DFT results

r2SCAN+rVV10 run on Ta-terminated 211 MAX-type Ta2AlC(0001)–Na(110) interface finished: work of separation = 1.58 J/m², work of adhesion (at most twice the metal's surface energy) = 0.526 J/m², contact angle = 0 degrees, spacing = 2.87 Å
r2SCAN+rVV10 run on Fm-3m NaF(100) on P-4m2 HgCdTe2(001) [zincblende (100)] finished: work of separation = 0.245 J/m², shortest distance across = 2.74 Å, interface dipole = -0.397 eV
HSE06 + SOC run on ZnxCd1−xSe (x = 0.375)/MgS1−xSex (x = 0.8125) heterojunction, strained to InP (001) finished: electron barrier from the first layer into the second = 1.06 eV, hole barrier from the first layer into the second = 0.931 eV, computed first layer's gap = 1.62 eV, computed second layer's gap = 3.61 eV
r2SCAN+rVV10 with HSE06 band edges run on P63/m PrBr3(10-10) on R-3m RbYS2(10-14) (remark: 4f levels left out) finished: valence offset (film less substrate) = -1.10 eV, conduction offset (film less substrate) = -0.0116 eV